Simulation summary

With PBEsol, we obtain for SnPbSe2 (P4/mmm) an energy relative to the composition-weighted average of PbSe and SnSe in their Fm-3m forms of 7.423 meV per atom. Calculations on SnPb3Se4 (Pm-3m) with AM05 (remark: doubtful: the cell and its end members may not have kept one structure) yield an energy relative to the composition-weighted average of PbSe and SnSe in their Fm-3m forms of 5.631 meV per atom. With PBEsol, we obtain for Sn3PbSe4 (Pm-3m) an energy relative to the composition-weighted average of PbSe and SnSe in their Fm-3m forms of 5.523 meV per atom.